{"compound": "Fe₂Co₅Pt₃", "space_group": "P3m1, #156", "method": "GGA-PBEsol", "heat of formation [eV per atom]": 0.11}
{"compound": "ZrTiSi₂", "space_group": "Pmn2₁, #31", "method": "r²SCAN", "length of lattice vector a [Å]": 3.715, "b lattice parameter [Å]": 6.755, "lattice parameter c [Å]": 5.172, "ρ [g cm⁻³]": 4.996, "mean nearest-neighbor separation [Å]": 2.534, "smallest first-neighbour distance of titanium [Å]": 2.582}